{"compound": "pristine Al(111)", "system": "band of the antisymmetric Mo-C stretch of C bonded to Mo and O (3 modes per cell) at the reacting site after the step Mo(CO)6 → Mo(CO)5* + CO*, cell covering 1.1 square nanometres", "method": "r2SCAN+rVV10", "remark": "such values missed their lab check in r2SCAN+rVV10; the product may have lower forms", "mean harmonic wavenumber weighted by IR intensity [cm^-1]": 396}
{"compound": "α-GaN", "system": "Mn on the Ga site neighboring B on the Ga site (Mn_Ga–B_Ga), charge +2, spin 1, about Cs symmetry, nucleus: Ga with 4 N at 1.93 to 2.01 Å, 3.18 Å from the atom with the most spin, mean of 2 alike", "method": "r2SCAN on HSE06 geometries", "nuclear quadrupole coupling constant (NQCC) of gallium-69 [MHz]": 19.1, "local spin population from Voronoi analysis [electrons]": 0.010}
{"compound": "monoclinic P21/c ZrO2 co-doped with Mg (6.25%) and W (6.25%) on the cation sublattice", "system": "unstressed, disorder represented by a single Zr28Mg2W2O64 quasirandom cell", "method": "DFT (LDA)", "remark": "not checked against measurements", "shortest lattice parameter of the pseudocubic cell [Å]": 5.066, "second-longest pseudocubic lattice parameter [Å]": 5.156, "longest edge of the pseudocubic cell [Å]": 5.220}
{"compound": "a-GaZnO (Ga:Zn = 2:1)", "system": "Ga atom (bonded to 4 O; 3.62 Å from the defect) at an O vacancy (charge 0; the missing O was bonded to 2 Ga and 1 Zn; nearest metals Ga at 1.6 Å, Zn at 1.8 Å, Ga at 2.3 Å, Ga at 2.5 Å and Zn at 3.4 Å)", "method": "LAK on r2SCAN geometries", "remark": "such values missed their lab check; a learned potential made the glass", "⁷¹Ga NMR quadrupolar coupling parameter C_Q [MHz]": 21.1}